DFT results

formula	symmetry	theory	remark	result
Cs24Cr7O24(AsO4)	P1	r2SCAN	-	heat of formation -1.87 eV/atom
SmGa2	P6/mmm	r2SCAN	4f levels left out	calculated band gap 0.00 eV
(NH4)2NaGaF6	Fm-3m	HSE06	-	calculated direct band gap 8.52 eV
LaAgOTe	P4/nmm	HSE06	-	calculated direct band gap 2.47 eV